Simulation summary

Q: What does HSE06 + spin-orbit coupling give for conduction electrons in Cu₂MgSiTe₄ (I4̄2m)?
A: The Seebeck coefficient at 300 K and a carrier concentration of 1e+18 cm⁻³ is -423 μV K⁻¹, the Seebeck coefficient at 300 K and a carrier concentration of 1e+19 cm⁻³ is -232 μV K⁻¹, the Seebeck coefficient at 300 K and a carrier concentration of 1e+20 cm⁻³ is -90 μV K⁻¹ and the Seebeck coefficient at 300 K and a carrier concentration of 1e+21 cm⁻³ is -45 μV K⁻¹.